{"compound": "ScPd4CuGa2", "space_group": "P4/mmm", "method": "r²SCAN", "reflectance (450 nm) [%]": 48, "reflectance (550 nm) [%]": 47, "reflectance (633 nm) [%]": 44, "reflectance (650 nm) [%]": 44}
{"compound": "La2PdPtGe4", "space_group": "Amm2", "method": "r²SCAN", "mean Bader charge (La) [e]": 1.58, "mean Bader charge (Pd) [e]": -0.84, "mean Bader charge (Pt) [e]": -1.26, "mean Bader charge (Ge) [e]": -0.26}
{"compound": "Ca2CoSn2", "space_group": "C2/m", "method": "r²SCAN", "nearest neighbours (Co–Sn) [Å]": 2.62, "nearest neighbours (Ca–Sn) [Å]": 3.19}
{"compound": "K6Na14ZnTl18", "space_group": "Pm-3", "method": "r²SCAN", "formation energy [eV/atom]": -0.19}